DFT results

compound  space group  method  result
ScTiC2  P63/mmc  r²SCAN  occupation n_3d per Sc atom 1.8; centre of gravity of the occupied Sc 3d states with respect to the Fermi energy -2.69 eV; occupation n_3d per Ti atom 2.8; centre of gravity of the occupied Ti 3d states with respect to the Fermi energy -3.08 eV; occupation n_2p per C atom 3.3; centre of gravity of the occupied C 2p states with respect to the Fermi energy -3.81 eV
YRh2B2C  I4/mmm  r²SCAN  worst-axis ρ0λ 15.1 ×10⁻¹⁶ Ω m²
MgGaCrO4  P4122  r²SCAN+U  energy above the convex hull 0.0 meV per atom; crystallographic density Dx 4.93 g/cc
Co4Pt  I4/m  r²SCAN  C11 283 GPa; C12 145 GPa; C13 178 GPa; C33 287 GPa; C44 131 GPa; C66 90.5 GPa